| Crystal | Space group | System | Method | Result |
|---|---|---|---|---|
| In3B2As5 | Imm2 | - | BEEF-vdW | volume 22.7 Å³ per atom |
| wurtz-stannite Cu2CdSiSe4 | - | -1% strain applied along the [100] axis | mBEEF | theoretical smallest direct gap 0.951 eV |